{"compound": "YAsTe", "space_group": "No. 62", "method": "DFT (r2SCAN)", "hydrogenic donor ionization energy ED [meV]": 4.5, "hydrogenic donor radius [Å]": 64.4, "ε_static (point-charge screening)": 24.5}